formula & symmetry & system & functional & remark & shortest wavelength at which a waveguide's dispersion is anomalous [nm] \\
\hline
orthorhombic BeSi$_2$O$_5$ & #62 & - & MPB, on r2SCAN with the gap of HSE06 & - & 500 \\
tetragonal BeS & #136 & - & MPB, on r2SCAN+rVV10 with the gap of HSE06 & - & 561 \\
LiAlP2Se6 & P-31c & - & MPB, on r2SCAN with the gap of HSE06 & - & 657 \\
rhombohedral LaAlO3 & R-3c & - & MPB, on r2SCAN with the gap of HSE06 & - & 526 \\
BeGa2SnO6 & Pnma & - & MPB, on r2SCAN with the gap of HSE06 & - & 569 \\
B3 BeTe & - & - & MPB, on r2SCAN with the gap of HSE06 & - & 591 \\
tetragonal NbBO$_4$ & #88 & - & MPB, on r2SCAN with the gap of HSE06 & - & 614 \\
orthorhombic ordered Cd$_{0.5}$Zn$_{0.5}$S & #33 & - & MPB, on r2SCAN with the gap of HSE06 & - & 735 \\
Ga5Al10Sb8As7 & C2 & - & MPB, on r2SCAN+rVV10 with the gap of HSE06 & the shortest wavelength that was tried & 799 \\
monoclinic ordered Ga$_{0.5}$Al$_{0.5}$BO$_3$ & #13 & - & MPB, on r2SCAN with the gap of HSE06 & - & 520 \\
rhombohedral AlSiSe & #166 & - & r2SCAN+D4 with the gap of HSE06 & the shortest wavelength that was tried & 768 \\
hexagonal CdS$_2$ & #194 & - & r2SCAN+D4 with the gap of HSE06 & the shortest wavelength that was tried & 1364 \\
orthorhombic LaYAl$_2$O$_6$ & #31 & gap: G0W0 & MPB, on r2SCAN with the gap of G0W0 from r2SCAN & - & 480 \\
orthorhombic Al$_4$SiCN$_4$ & #36 & - & MPB, on r2SCAN with the gap of HSE06 & - & 553 \\
bixbyite Lu$_2$O$_3$ & - & - & MPB, on r2SCAN with the gap of HSE06 & - & 552 \\
wurtzite CdSe & - & - & MPB, on r2SCAN+rVV10 with the gap of HSE06 & - & 1104 \\
bixbyite Ga$_2$O$_3$ & - & - & MPB, on r2SCAN with the gap of HSE06 & - & 574 \\
rhombohedral Mg$_2$AlTaO$_6$ & #146 & - & MPB, on r2SCAN with the gap of HSE06 & - & 589 \\
rhombohedral LiAgS & #166 & - & r2SCAN+D4 with the gap of HSE06 & - & 1024 \\
rhombohedral B$_{22}$P$_3$S$_4$ & #166 & - & MPB, on r2SCAN with the gap of HSE06 & - & 504 \\